Calculated properties

r2SCAN run on SrSeBr (space group P21/c), gap: HSE06, wavelength: 589, thickness: 500 finished: calculated Kane energy of the transition across the least direct gap = 5.10 eV
r²SCAN, of the electrons alone, at long wavelengths run on BrClPb (space group P4/nmm) finished: birefringence = 0.016, refractive index = 2.172
HSE06 run on barium platinum hydride (BaPtH4) (space group P4/m) finished: calculated band gap = 1.21 eV
HSE06 run on HNaSe (space group Pmn21) finished: calculated band gap = 3.52 eV